Crystal; Symmetry; Case; Method; Remark; Lattice thermal conductivity at 200 K [W/(m K)]; Lattice thermal conductivity at 400 K [W/(m K)]; Lattice thermal conductivity at 600 K [W/(m K)]
Ge; -; Na_i center, +1 charge state, 1 × 10²⁰ defects per cm³, excluding phonon scattering by free carriers; PBEsol (partly with r²SCAN force constants) + T-matrix and Boltzmann transport; "the same calculation in r2SCAN missed its lab check on dopants that give free carriers; the host's gap nearly or wholly closes in this functional"; 60.3; 30.0; 19.6
monoclinic HfO2; -; S_O center, 3-fold coordinated O site, q = 0, S off-center after relaxation, defect density 1e20 cm⁻³, orientational average; HSE06 (partly with r²SCAN force constants) + T-matrix and Boltzmann transport; "the same calculation in r2SCAN missed its lab check; the host's anharmonic force constants fit less well than usual"; 16.4; 8.42; 5.87
c-BAs; -; W_B center, q = -1, W relaxed into a vacancy–W_i-like complex, phonon–electron scattering omitted, n_def = 1 × 10^20 cm^-3; PBEsol (partly with r²SCAN force constants) + T-matrix and Boltzmann transport; "the same calculation in r2SCAN missed its lab check on dopants that give free carriers; rough, as its electronic state depends on the k-points; sensitive to a small gap between the defect's levels"; 85.7; 54.9; 44.4
wurtzite AlN; P63mc; Si on Al's site, charge +1, no free-carrier scattering, 1e20 defects/cm³, averaged over directions; PBEsol (partly with r²SCAN force constants) + T-matrix and Boltzmann transport; "the same calculation in r2SCAN missed its lab check on dopants that give free carriers; the defect's scattering is probably a little low"; 526; 187; 114
bixbyite In2O3; Ia-3; K on In's site, S6-symmetric In site, charge -2, no free-carrier scattering, 1e20 defects/cm³; r²SCAN + T-matrix and Boltzmann transport; "this method missed its lab check on dopants that give free carriers; the defect's scattering is probably a little low; rough, as an atom is too loosely held to be harmonic"; 18.8; 8.77; 5.96
4H-SiC; -; Sc_Si center, 4H, Si(k) site, q = -1, defect concentration 1×10²⁰ cm⁻³, free-carrier scattering neglected, directionally averaged; PBEsol (partly with r²SCAN force constants) + T-matrix and Boltzmann transport; "the same calculation in r2SCAN missed its lab check on dopants that give free carriers; the defect's scattering is probably a little low; from a small supercell, whose images affect the defect strongly"; 344; 145; 96.6
AlAs (aluminum arsenide); -; Fe_Al center, 1×10^20 uncharged defects per cm³, each with 5 unpaired electrons; HSE06 (partly with r²SCAN force constants) + T-matrix and Boltzmann transport; "the same calculation in r2SCAN missed its lab check; leaves out scattering by the defect's spin or reorientation"; 73.2; 40.8; 28.3
ZnInGaO4 (zinc indium gallium oxide); R3m, no. 160; W_Ga center, orientationally averaged, ordered configuration, 1×10²⁰ cm⁻³ defects in the +3 charge state, without scattering by free carriers; HSE06 (partly with r²SCAN force constants) + T-matrix and Boltzmann transport; "the same calculation in r2SCAN missed its lab check on dopants that give free carriers; the defect's scattering is probably a little low; the real, disordered material conducts heat much less well"; 27.2; 13.5; 9.16
alpha-Ga2O3; -; Sb_Ga center, direction-averaged, q = +2, n_def = 1e20 cm⁻³, carrier-phonon scattering not included; HSE06 (partly with r²SCAN force constants) + T-matrix and Boltzmann transport; "the same calculation in r2SCAN missed its lab check on dopants that give free carriers; the defect's scattering is probably a little low"; 22.4; 10.1; 6.71
zinc-blende GeSi; -; Al_Si center, ordered cell, defect charge -1, defect density 1e20 cm⁻³, scattering by free carriers not included; r²SCAN + T-matrix and Boltzmann transport; "this method missed its lab check on dopants that give free carriers; the change in the bonds probably reaches beyond the atoms calculated; the real, disordered material conducts heat much less well"; 142; 75.4; 51.5
BN; F-43m; W on B's site, neutral, 1 unpaired electron, 1e20 defects/cm³; HSE06 (partly with r²SCAN force constants) + T-matrix and Boltzmann transport; "the same calculation in r2SCAN missed its lab check; leaves out scattering by the defect's spin or reorientation; from a small supercell, whose images affect the defect strongly; the force constants are rough"; 278; 267; 241
alpha-Al2O3; R-3c; H on O's site, charge -1, H relaxed off the site, like an interstitial beside a vacancy, no free-carrier scattering, 1e20 defects/cm³, averaged over directions; r²SCAN + T-matrix and Boltzmann transport; "this method missed its lab check on dopants that give free carriers; the defect's scattering is probably a little low"; 49.0; 22.2; 15.1
C; Fd-3m, no. 227; Mg_i center, neutral point defects, number density 1·10²⁰ cm⁻³; r²SCAN + T-matrix and Boltzmann transport; this method missed its lab check; 940; 368; 311
rutile SnO2; -; P_O center, q = +5, P relaxed off-site to a vacancy–interstitial-like geometry, no electron–phonon scattering, defect density 1e20 cm⁻³, isotropic average; r²SCAN + T-matrix and Boltzmann transport; "this method missed its lab check on dopants that give free carriers; the defect's scattering is probably a little low; its structure depends on the supercell's size"; 23.7; 15.3; 11.7
GaAs (gallium arsenide); -; Fe_Ga center, 1×10^20 uncharged defects per cm³, each with 5 unpaired electrons; PBEsol (partly with r²SCAN force constants) + T-matrix and Boltzmann transport; "the same calculation in r2SCAN missed its lab check; leaves out scattering by the defect's spin or reorientation; the change in the bonds probably reaches beyond the atoms calculated"; 43.5; 21.8; 14.2
ZnO (zinc oxide); -; Zn vacancy, direction-averaged, q = -2, n_def = 1e20 cm⁻³, carrier-phonon scattering not included; HSE06 (partly with r²SCAN force constants) + T-matrix and Boltzmann transport; "the same calculation in r2SCAN missed its lab check on dopants that give free carriers; the defect's scattering is probably a little low; a lower structure may have been missed; this charge state may not be the stable one; rough, as an atom is too loosely held to be harmonic"; 35.4; 20.5; 14.5
zinc-blende InP; F-43m; O on P's site, charge +1, no free-carrier scattering, 1e20 defects/cm³; r²SCAN + T-matrix and Boltzmann transport; "this method missed its lab check on dopants that give free carriers; the defect's scattering is probably a little low; the change in the bonds probably reaches beyond the atoms calculated"; 61.0; 30.8; 19.4
rutile GeO2; -; Si_Ge center, uncharged defects at 1E20/cm3, mean over crystal directions; PBEsol (partly with r²SCAN force constants) + T-matrix and Boltzmann transport; the same calculation in r2SCAN missed its lab check; 69.7; 29.5; 18.8
beta-Si3N4; P63/m, no. 176; Be_Si center, direction-averaged, q = -2, n_def = 1e20 cm⁻³, carrier-phonon scattering not included; r²SCAN + T-matrix and Boltzmann transport; "this method missed its lab check on dopants that give free carriers; the defect's scattering is probably a little low; the change in the bonds probably reaches beyond the atoms calculated; this method makes the pure crystal's conductivity far too high"; 267; 114; 71.6
MgO; Fm-3m; Ba on Mg's site, neutral, 1e20 defects/cm³; HSE06 (partly with r²SCAN force constants) + T-matrix and Boltzmann transport; the same calculation in r2SCAN missed its lab check; 46.5; 27.2; 18.8
GaP (gallium phosphide); -; Y_Ga center, neutral point defects, number density 1·10²⁰ cm⁻³; PBEsol (partly with r²SCAN force constants) + T-matrix and Boltzmann transport; "the same calculation in r2SCAN missed its lab check; from a small supercell, whose images affect the defect strongly"; 42.5; 24.0; 17.2
Si; -; Cl_i center, +1 charge state, 1 × 10²⁰ defects per cm³, excluding phonon scattering by free carriers; HSE06 (partly with r²SCAN force constants) + T-matrix and Boltzmann transport; "the same calculation in r2SCAN missed its lab check on dopants that give free carriers; from a small supercell, whose images affect the defect strongly; rough, as an atom is too loosely held to be harmonic"; 155; 78.0; 53.4
wurtzite BeO; P63mc, no. 186; Zn_Be center, uncharged defects at 1E20/cm3, mean over crystal directions; HSE06 (partly with r²SCAN force constants) + T-matrix and Boltzmann transport; the same calculation in r2SCAN missed its lab check; 229; 148; 106
InAs (indium arsenide); -; O_As center, +1 charge state, 1 × 10²⁰ defects per cm³, excluding phonon scattering by free carriers; HSE06 (partly with r²SCAN force constants) + T-matrix and Boltzmann transport; "the same calculation in r2SCAN missed its lab check on dopants that give free carriers; the defect's scattering is probably a little low"; 13.2; 7.94; 5.75